wurtzite GaN (P63mc), In on Ga's site next to Mn on Ga's site, charge +1, spin 3/2, about C1 symmetry, nucleus: Ga with 4 N at 1.93 to 2.00 Å, 3.15 Å from the atom with the most spin
functional: DD-PBE0 on HSE06 geometries
quadrupole coupling eQVzz/h of ⁶⁹Ga: 16.2 MHz
net spin on the atom (in its Voronoi cell): 0.006 electrons